Calculated properties

LiPdAu$_6$ in I4/mmm, no. 139
functional: LDA
remark: doubtful: it includes the strain energy of another functional's geometry
formation energy from the elements: -0.17 eV atom⁻¹

Mg$_4$MnSe$_2$Te$_3$ in Imm2, no. 44
functional: AM05
remark: not the ground state
formation energy from the elements: -0.75 eV atom⁻¹

SrMnRuAs2 in F222
functional: SevenNet-0 (machine-learned potential)
remark: not the ground state
formation energy from the elements: -0.60 eV atom⁻¹

ordered BeZnS$_{0.5}$Te$_{1.5}$ in P-4m2, no. 115
functional: PBEsol+D3
formation energy from the elements: -0.44 eV atom⁻¹

AgZn2AlS4 in I-42m
functional: HSE
formation energy from the elements: -0.91 eV atom⁻¹

V3S2 in I4/mmm
functional: LDA
formation energy from the elements: -0.98 eV atom⁻¹

D03 Fe$_3$Ga in Fm-3m, no. 225
functional: r2SCAN+rVV10
remark: doubtful: it includes the strain energy of another functional's geometry
formation energy from the elements: -0.08 eV atom⁻¹

ScRhS in F-43m
functional: HSE
formation energy from the elements: -1.24 eV atom⁻¹